Computed values

monoclinic HfO2, (Nb_Hf–Sr_Hf) defect complex, charge 0, spin 1/2, about C1 symmetry, nucleus: Hf with 7 O at 2.02 to 2.46 Å, 2.03 Å from the atom with the most spin by HSE06 (remark: this charge is never the stable one) -> net spin within the atom's Voronoi cell -0.016 electrons, Ns↑ − Ns↓ in the atom's PAW sphere -0.001 electrons, local p-channel spin population (PAW-sphere projection) -0.001 electrons, d-orbital spin population in the atom's PAW sphere -0.015 electrons
non-crystalline In2O3, O atom (bonded to 4 In; 3.59 Å from the defect) at an O vacancy holding two H (charge +2; as one H on metal and a hydroxyl; the missing O was bonded to 4 In; nearest metals In at 2.0 Å, In at 2.3 Å, In at 2.4 Å, In at 2.9 Å and In at 4.0 Å) by r2SCAN (remark: such values missed their lab check; a learned potential made the glass) -> C_Q(¹⁷O) 2.25 MHz, electric field gradient asymmetry parameter 0.61
low-density amorphous InGaZnO4 (4.75 g/cm³), O atom (neighbours Ga at 1.88 Å (which has 4 O), In at 2.10 Å (5 O), In at 2.14 Å (5 O); 3.61 Å from the defect) at an O vacancy holding one H (charge -1; as H on metal; the missing O was bonded to 2 In, 1 Ga and 1 Zn; nearest metals In at 1.7 Å, Ga at 2.0 Å, In at 2.4 Å, Zn at 2.7 Å and Zn at 3.4 Å) by r2SCAN ΔSCF (remark: not checked against measurements; a learned potential made the glass; it may ionize in a larger cell; metals trap two of the electrons, and in HSE06 such forms are almost never as stable as charge +1; without the cell's charged background, about 0.2 eV higher per unit of positive charge) -> oxygen 1s core-level binding energy minus its mean value in the film without defects -0.35 eV
Ti in P63/mmc, close-packed steps (A and B in turn) on the (0001) surface, unreconstructed, one layer high by r2SCAN+rVV10 on rescaled PBEsol geometries (remark: this method missed its lab check; run without spin, though a magnetic state lies lower) -> isolated-step energy per unit length (extrapolated from terrace widths of 5.0 to 13.8 Å) 74.4 meV/Å
thermal ALD of NiAl on Al-terminated NiAl(100) from Ni(tmeda)Cl2, then Al(CH3)3, doses: 10 Pa for 2 s then 100 Pa for 10 s, with 5 s purges, tmeda: tetramethylethylenediamine by a mean-field microkinetic model on rev-vdW-DF2 (worse than guessing on published processes) (remark: this model missed its lab check; growth from the precursor alone may be false; the precursor already loosens a ligand as it lands; the model has no sink for the precursor's carbon, so any that stays limits growth; saturation is unsure, as dense layers rebuild the surface; no growth of NiAl, with solid C favoured; that may be false, as this functional puts deposition too far uphill) -> net Al GPC at 100 °C 0.00 atoms/nm², net Ni GPC at 100 °C 0.00 atoms/nm²
Ru(0001), with a full layer of H in fcc hollows, recoil ejection of Ru from the surface, kick along the outward normal to Ru, 9 Ru-Ru and 3 Ru-H bonds to the surface, 1.04 Å below the highest atom, 1.01 nm² cell at 0 K, one trajectory at 8.639 eV recoil by r2SCAN molecular dynamics -> force pulling the Ru atom back toward the surface at 13.99 fs 2.92 eV/Å, force pulling the Ru atom back toward the surface at 27.19 fs 2.35 eV/Å, force pulling the Ru atom back toward the surface at 42.59 fs 2.40 eV/Å, force pulling the Ru atom back toward the surface at 57.99 fs 2.54 eV/Å, force pulling the Ru atom back toward the surface at 77.79 fs 2.78 eV/Å, force pulling the Ru atom back toward the surface at 104.19 fs 1.88 eV/Å
transition state for diffusion of N into the Si-terminated C49-TiSi2(021) surface, axes a < c < b, the most weakly bound atom of an adsorbed layer of 9.8 N atoms/nm² (8 per cell), with the others left on the surface, between its most stable site on the surface and that up to 2.37 Å deep by rev-vdW-DF2 (remark: the real surface would probably be partly covered by its own adatoms; the layer reconstructs the surface, and other reconstructions may be lower; the highest saddle may be that of a move along the surface) -> height of the nitrogen atom over the uppermost atoms of the pristine surface 0.46 Å, N–Si NN distance 1.71 Å, N–Ti NN distance 2.14 Å, distance from N to its nearest N neighbor in the adlayer 2.55 Å, Bader charge on N -1.96 e
reaction TaCp(CO)4(g) + 2 SiH4(g) → TaSi2(s) + 5/2 C2H4(g) + 4 CO(g) + 3/2 H2(g) by ωB97M(2) with measured sublimation enthalpies and rev-vdW-DF2's formation energy of the solid (remark: the same calculation in ωB97M-V missed its lab check) -> 298 K reaction enthalpy 1.18 eV
first intermediate in the aqueous cleavage of the Si-O bond of SiF3-OAl(OH)2(H2O) (a cluster model of a silicate of Al) by F⁻, 3 further explicit waters, etchant at 1 mol/L, associative path; at this point: adduct by B3LYP-D4/C-PCM -> silicon–oxygen separation along the bond to the leaving group 1.610 Å
4H-SiC, (Be_Si–P_Si) defect complex, 4H polytype, charge 0, spin 1/2, on the hexagonal site of Si and the quasi-cubic site of Si, about C1 symmetry, nucleus: C with 1 Be at 1.81 Å and 3 Si at 1.84 to 1.86 Å, 3.2 Å from the atom with the most spin by PBEsol on HSE06 geometries -> isotropic HFCC for ¹³C 7.59 MHz, anisotropic ¹³C HFC A_aniso (A∥ = A_iso + 2A_aniso) 6.82 MHz, net spin within the atom's Voronoi cell 0.063 electrons
rhombohedral LaAlO3 in R-3c, (Sr_La–H_i) defect complex, minimum-energy configuration at every charge state by HSEsol (remark: rough, as the host's stress is far from linear; the pair may not be bound; not checked against measurements) -> lowest principal value of the force dipole tensor at defect charge q = -2, Fermi level at the top of the valence band (positive when it dilates the crystal) -3.1 eV, elastic dipole P_mid (intermediate eigenvalue, positive for outward expansion of the crystal), charge -2, EF = VBM 13.4 eV, elastic dipole tensor, max. principal value (q = -2, EF at VBM, > 0 for expansion) 16.4 eV
Pca2₁ HfO2 with 12.5% Ho on cation sites, compensated by vacancies on 3.12% of O sites, cell and ions relaxed to zero stress, single Hf28Ho4O62 SQS cell by HSE06 -> average low-frequency dielectric constant at constant strain 21.7, static relative permittivity εr along the long axis a at constant strain 18.8, κ along b (static, fixed strain) 21.9, clamped static relative permittivity along the polar axis c 24.4
NiF2(110), reaction Ni* + F* + HI(g) → NiI* + HF(g) at a top Ni atom (originally bonded to 5 F), in-plane supercell area: 1.20 nm2 by ωB97M-V//r2SCAN+rVV10 (remark: not checked against measurements) -> reaction energy of the ligand uptake step -0.41 eV
RhSi in Pnma, rhenium diffusion by exchange with a vacancy, at a Rh lattice site with a paired Rh vacancy, cell axes ordered b < a < c by optB86b-vdW on r2SCAN geometries (remark: the same calculation in r2SCAN missed its lab check) -> Q at fixed vacancy concentration 2.66 eV
AlAs in F-43m, Si_As at the As core of the 90° Shockley partial dislocation, Burgers vector 1/6⟨112⟩, line along ⟨110⟩, glide plane (111), core structure: glide set, with the double-period reconstruction, one defect per 16.1 Å of line by r2SCAN -> Si nearest-neighbour distance at the dislocation core (q = -1) 2.39 Å, q_Löwdin(Si) at the dislocation core, defect charge q = -1 -0.17 e, distance from the dislocation core center to the most stable site, q = -1 0.6 Å, Voronoi excess volume, before segregation, of its most favourable core site at charge -1 2.9 %
PtSSe (Se-Pt-S upward) on ZrS2, AbC BaC stacked heterobilayer, registry given bottom first, anions in caps, strained to a shared lattice constant a by HSE06-D3(BJ) on r2SCAN+rVV10 geometries (remark: not checked against measurements) -> out-of-plane potential difference (top minus bottom, in vacuum) -859.4 mV
clean (111) surface of silver, etch step CF4(g) → CF3 (on 1 Ag) + F (on 3 Ag) (CF4 breaking its C-F bond), in-plane supercell area: 1.15 nm2 by RPBE//r2SCAN+rVV10 (remark: not checked against measurements) -> E(TS) − E(adsorbed state) 2.09 eV, transition-state energy vs. reactants at infinite separation 2.23 eV, reverse activation energy 0.88 eV, overall barrier height, max(Ej − Ei) for state j after state i 2.23 eV
HfZrO4 in Pc, (Mg_Hf–Ti_Hf) defect complex, polar orthorhombic phase, Hf and Zr in alternate (001) planes, charge -1, spin 1/2, about C1 symmetry, nucleus: Hf with 7 O at 2.02 to 2.28 Å, 2.28 Å from the atom with the most spin by PBEsol on HSE06 geometries (remark: this charge is never the stable one) -> net spin within the atom's Voronoi cell -0.010 electrons
amorphous In-Zn oxide (In:Zn = 5:1), O atom (bonded to 4 In at 2.10 to 2.42 Å), defect-free, quenched sample 6 by LAK on r2SCAN geometries (remark: such values missed their lab check; a learned potential made the glass) -> C_Q(¹⁷O) 3.43 MHz
GaP, (O_P–Te_P) defect complex, charge +1, spin 1/2, about C1 symmetry, nucleus: P with 4 Ga at 2.32 to 2.37 Å, 2.37 Å from the atom with the most spin by HSE06 (remark: this charge is never the stable one; the isotropic part lacks core polarization) -> A_iso(³¹P) 81.2 MHz, anisotropic part of the ³¹P hyperfine tensor, (A∥ − a_iso)/2 14.6 MHz
crystalline InGaZnO4 (R3m) at a substitutional Pb doping level of 1.4×10²¹/cm³ (Zn-site fraction 11.1%), crystal with separate Ga and Zn layers, neutral dopants in a periodic supercell, undoped r2SCAN lattice parameters, without SOC by TASK on r2SCAN geometries (remark: not checked against measurements; one dopant per cell can't show mixed charge states) -> number of free carriers each dopant contributes to the host bands 0.00
amorphous indium gallium oxide with an atomic In:Ga ratio of 1:1, O atom (bonded to 1 In and 3 Ga; 2.39 Å from the defect) at an O vacancy with one H 3.0 Å away (charge +1; as H on metal; the missing O was bonded to 2 In and 2 Ga; the metals nearest to the vacant site are In at 2.2 Å, Ga at 2.4 Å, Ga at 2.4 Å, In at 2.8 Å and Ga at 3.4 Å) by r2SCAN (remark: not checked against measurements; a learned potential made the glass; without the cell's charged background, about 0.2 eV higher per unit of positive charge; with the core hole its sign may differ) -> initial-state ΔBE(O 1s) vs. the O mean in the defect-free film 0.04 eV, initial-state O 1s core-level binding energy shift relative to the same atom in the defect-free structure -0.05 eV
Ni2Al3 in P-3m1, interstitial B, B takes a site of Ni and pushes that atom out, under 1 bar each of B2H6 and H2, if no compound forms by r2SCAN (remark: not checked against measurements; the lowest interstitial has a host atom off its site, which may take a high barrier to reach; in the undisturbed crystal it would dissolve less, bind to vacancies more strongly and perhaps move faster) -> log10 of the boron solubility (atoms per host atom) at 100 °C -15.9, log10 of the boron solubility (atoms per host atom) at 400 °C -6.0
(100) face of β-ZrF4, ligand transfer F* + HBr → Br* + HF, which hands Br to a top Zr atom (originally bonded to 6 F), in-plane supercell area: 1.54 nm2 by r2SCAN+rVV10 -> r(Br–Zr) for the newly formed bond, product 2.47 Å